| formula | symmetry | system | method | remark | ¹⁷⁷Hf HFC principal value Aii (lowest in magnitude) [MHz] | intermediate-magnitude principal value of the ¹⁷⁷Hf hyperfine tensor [MHz] | largest-magnitude principal value of the ¹⁷⁷Hf hyperfine tensor [MHz] |
|---|---|---|---|---|---|---|---|
| monoclinic hafnium dioxide | - | Y_Hf defect, charge +1, spin 1, about C1 symmetry, nucleus: Hf with 7 O at 2.04 to 2.22 Å, 2.14 Å from the atom with the most spin | HSE | a lower, rearranged state exists; the isotropic part lacks core polarization | -8.53 | -9.06 | -9.99 |
| HfSiO4 | I41/amd | B on Si's site, charge +1, spin 1, about C2v symmetry, nucleus: Hf with 8 O at 2.07 to 2.46 Å, 2.46 Å from the atom with the most spin | HSE | a lower, rearranged state exists; the isotropic part lacks core polarization | -8.34 | -8.51 | -9.22 |
| ordered Hf0.5Zr0.5O2 | Pc | C_O defect, polar orthorhombic phase, Hf and Zr in alternate (001) planes, charge -1, spin 1/2, on the O site with 2 Hf and 2 Zr at a mean 2.19 Å, about C1 symmetry, nucleus: Hf with 6 O at 2.08 to 2.31 Å and 1 C at 2.23 Å, 2.23 Å from the atom with the most spin | HSE | this charge is never the stable one; the isotropic part lacks core polarization | 67.0 | 68.1 | 102 |
| α-quartz SiO2 | P3221 | Hf on Si's site next to interstitial O, charge -1, spin 1/2, about C1 symmetry, nucleus: Hf with 5 O at 1.94 to 2.05 Å, part of the defect, 2.04 Å from the atom with the most spin | HSE | the isotropic part lacks core polarization | -39.0 | -41.0 | -42.3 |